DFT results

compound  symmetry  theory  result
CsBiS<sub>2</sub>  #160  DFT-LDA  frequency of the lowest Γ-point optical mode (negative values denote imaginary frequencies) 49.14 cm^-1
SrAg3Ga2  P6/mmm  GGA-PBEsol  mean atomic volume 20.2 A^3/atom